DFT results

With r2SCAN meta-GGA, we obtain for AgSe2Tm (P212121) (calculated at 300 K) a lattice thermal conductivity of 0.86 W/(m K), an isotopically pure lattice thermal conductivity of 0.86 W/(m K), a lattice thermal conductivity in 100 nm grains of 0.66 W/(m K), a lattice thermal diffusivity of 0.51 mm²/s, an isochoric heat capacity of 1.67 MJ/(m³ K) and a heat capacity weighted anharmonic linewidth percent of frequency of 5.6.
Calculations on hole-type charge carriers in F7SbZn (Imma) with r²SCAN with spin–orbit coupling yield a Seebeck coefficient at 600 K (doping 1e+18 per cm³) of 710 μV/K, a Seebeck coefficient at 600 K (doping 1e+19 per cm³) of 512 μV/K, a Seebeck coefficient at 600 K (doping 1e+20 per cm³) of 316 μV/K and a Seebeck coefficient at 600 K (doping 1e+21 per cm³) of 133 μV/K.